CdCl2-type CdBr2 (R-3m), +2.4% biaxial strain in the (0001) plane, other dimensions held; rev-vdW-DF2; ΔE vs. the undeformed cell 5.593 meV/atom; average in-plane stress (σ$_{xx}$ + σ$_{yy}$)/2 (tensile > 0) 1.434 GPa